First-principles data

## YFe2Si2 (I4/mmm), In atom occupying a Si lattice site, 1 in 10
PET-OMat-S (machine-learned potential) results
substitution energy: 2.71 eV